First-principles data

Crystal & System & Method & Mean in-plane Young's modulus of the sheet [N/m] \\
\hline
In5GaSe3Te2S & sheet & PET-OMat-S (machine-learned potential) & 45.38 \\
GaSe & ultrathin sheet & PBE & 66.10 \\
Hf3SeS5 & ultrathin sheet & PBEsol & 79.27 \\
SrFI & ultrathin sheet & MACE-MPA-0 (machine-learned potential) & 43.46 \\